Calculated properties

An Ag-on-Ir substitution (AgIr) in Ni₂IrLa (R3m, #160) (1 of 8 replaced) was studied in HSE06, where its density of electronic states g(E) within roughly 0.4 eV on either side of the Fermi level equals 0.445 states/eV per atom. A Li-on-Zn substitution (LiZn) in Zn₄CuIr₃ (I4/mmm, #139) (with 12.5% lithium) was studied in PBEsol, where its density of electronic states g(E) within roughly 0.4 eV on either side of the Fermi level equals 0.503 states/eV per atom. Within r2SCAN+D3(BJ), a neutral vacancy on the Rh sublattice (VRh) (site 1 of 3) in InRh₄Sr₂As₃ (P-4m2, #115) (supercell size: 30 atoms) is found to have a density of electronic states g(E) within roughly 0.4 eV on either side of the Fermi level of 0.521 states/eV per atom. AlMg₆O₈ (Fm-3m, #225) was studied in rev-vdW-DF2, where its density of electronic states g(E) within roughly 0.4 eV on either side of the Fermi level equals 0.579 states/eV per atom. Within PBEsol, neutral Al on the Cu site (AlCu) (next to 3 Al and 9 Cu) in Al₃Cu₂Ag₃ (P3m1, #156) (supercell size: 32 atoms) is found to have a density of electronic states g(E) within roughly 0.4 eV on either side of the Fermi level of 0.319 states/eV per atom. Within r2SCAN, the neutral C self-interstitial (Cᵢ) in NbZr₄CN₄ (Cm, #8) (supercell size: 30 atoms) (remark: doubtful: the cells may differ in a second way, such as a distortion that only some of them made, so their differences needn't come from the stated change) is found to have a density of electronic states g(E) within roughly 0.4 eV on either side of the Fermi level of 0.288 states/eV per atom. Within r2SCAN+SOC, a neutral vacancy on the Al sublattice (VAl) (next to 6 Al and 6 Ti) in Al₂NbTi₅C₄ (P3m1, #156) (supercell size: 48 atoms) is found to have a density of electronic states g(E) within roughly 0.4 eV on either side of the Fermi level of 0.385 states/eV per atom. Within r2SCAN, a vanadium-on-Cr substitution in Pd₆CrMg (Pmmm, #47) (1 of 4 replaced) is found to have a density of electronic states g(E) within roughly 0.4 eV on either side of the Fermi level of 0.893 states/eV per atom, a spin polarisation in the vicinity of the Fermi level of -1.84 % and a maximum local spin moment of 3.485 μB. Within PBEsol, a neutral vacancy on the Al sublattice (VAl) (next to 5 Cu and 3 Ru) in Al₃Cu₈Ru (P3m1, #156) (supercell size: 48 atoms) is found to have a density of electronic states g(E) within roughly 0.4 eV on either side of the Fermi level of 0.404 states/eV per atom. Ge substituting for C in Zr3AlC2 MAX phase (P63/mmc) (25% Ge) was studied in v2-sregTM, where its density of electronic states g(E) within roughly 0.4 eV on either side of the Fermi level equals 0.433 states/eV per atom. An In-on-Pd substitution (InPd) (next to 3 Al and 8 Mg) in ordered Mg₂PdGa₀.₅Al₀.₅ (P-6m2, #187) (1 of 8 replaced) was studied in r2SCAN (remark: doubtful), where its density of electronic states g(E) within roughly 0.4 eV on either side of the Fermi level equals 0.228 states/eV per atom. An O-on-P substitution (OP) (next to 3 Hf and 3 Ti) in ordered Hf₁.₅Ti₀.₅BiP (P3m1, #156) (with 12.5% oxygen) was studied in PBEsol, where its density of electronic states g(E) within roughly 0.4 eV on either side of the Fermi level equals 0.394 states/eV per atom. Within LDA, a neutral La vacancy in LaNiSiN (P4/nmm) (32-atom cell) is found to have a density of electronic states g(E) within roughly 0.4 eV on either side of the Fermi level of 0.463 states/eV per atom. Within PBEsol, an Ag-on-Zn substitution (AgZn) (next to 1 Al, 8 Au and 5 Zn) in AlZn₄Au₅ (P4/mmm, #123) (1 of 16 replaced) is found to have a density of electronic states g(E) within roughly 0.4 eV on either side of the Fermi level of 0.231 states/eV per atom. Cu3O (P-31m) was studied in vdW-DF-cx, where its density of electronic states g(E) within roughly 0.4 eV on either side of the Fermi level equals 0.264 states/eV per atom. Within r2SCAN, the neutral P self-interstitial (Pᵢ) in Pd₅La₂P₂ (P4/mmm, #123) (supercell size: 36 atoms) is found to have a density of electronic states g(E) within roughly 0.4 eV on either side of the Fermi level of 0.299 states/eV per atom.